{"formula": "Cd5ZnS5Se", "sg": "P3m1", "case": "Cu substituting for Cd (site 2 of 5), 1 in 20", "xc": "PBE", "remark": "doubtful: the moment doesn't fit the electron count, so bands are partly filled on this k-mesh", "net μ_spin per cell [μB]": 0.556, "maximum local spin moment [μB]": 0.215}
{"formula": "trigonal MgGe2Br6", "sg": "P-3m1", "case": "substitutional Sb on the Ge site (Sb_Ge), substituted fraction x = 1/8", "xc": "LDA", "remark": "doubtful: the moment doesn't fit the electron count, so bands are partly filled on this k-mesh", "net μ_spin per cell [μB]": 0.563, "maximum local spin moment [μB]": 0.161}
{"formula": "Cs2GeCl6", "sg": "Fm-3m", "case": "neutral Cs interstitial, 36-atom cell", "xc": "r²SCAN+rVV10", "remark": "doubtful", "net μ_spin per cell [μB]": 0.017, "maximum local spin moment [μB]": 0.005}
{"formula": "hexagonal ordered WS1.5Se0.5", "sg": "P-6m2", "case": "substitutional Ta on the W site (Ta_W) (site 3 of 3), Ta doping level: 25%", "xc": "PBE", "remark": "doubtful", "net μ_spin per cell [μB]": 0.138, "maximum local spin moment [μB]": 0.046}
{"formula": "ferroelectric TaLiO3", "case": "substitutional W on the Ta site (W_Ta), substituted fraction x = 1/8", "xc": "PBEsol", "remark": "doubtful", "net μ_spin per cell [μB]": 0.333, "maximum local spin moment [μB]": 0.180}
{"formula": "cubic ZnLiP", "sg": "F-43m", "case": "neutral P antisite on the Zn site (P_Zn), simulation box of 24 atoms", "xc": "HSEsol", "remark": "doubtful", "net μ_spin per cell [μB]": 0.250, "maximum local spin moment [μB]": 0.064}
{"formula": "rhombohedral FeBi2LaO6", "sg": "R3", "case": "neutral Fe antisite on the Bi site (Fe_Bi) (site 1 of 2), simulation box of 30 atoms", "xc": "PBE+U", "net μ_spin per cell [μB]": 20, "maximum local spin moment [μB]": 3.891}
{"formula": "InAlO3", "sg": "R32", "case": "Cd substituting for In, 1 in 8", "xc": "PBEsol", "net μ_spin per cell [μB]": 0.999, "maximum local spin moment [μB]": 0.093}
{"formula": "trigonal ordered In0.5Al0.5N", "sg": "P3m1", "case": "substitutional C on the N site (C_N) (site 5 of 6), C doping level: 16.7%", "xc": "HSE06", "remark": "doubtful", "net μ_spin per cell [μB]": 0.120, "maximum local spin moment [μB]": 0.065}
{"formula": "rhombohedral InSbNi2O6", "sg": "R3", "case": "substitutional Ti on the In site (Ti_In), substituted fraction x = 1/4", "xc": "PBEsol", "remark": "doubtful", "net μ_spin per cell [μB]": 0.480, "maximum local spin moment [μB]": 1.384}
{"formula": "tetragonal ordered Cd0.75Zn0.25S", "sg": "P-42m", "case": "neutral Cd vacancy (V_Cd) (site 2 of 2), (001)-oriented, in-plane biaxial strain of -0.5%, supercell size 32 atoms", "xc": "r2SCAN", "remark": "doubtful: the moment doesn't fit the electron count, so bands are partly filled on this k-mesh", "net μ_spin per cell [μB]": 1.472, "maximum local spin moment [μB]": 0.170}
{"formula": "tetragonal Ga2S2Te", "sg": "I4_1md", "case": "substitutional As on the Te site (As_Te), As doping level: 25%", "xc": "r²SCAN+rVV10", "net μ_spin per cell [μB]": 1, "maximum local spin moment [μB]": 0.390}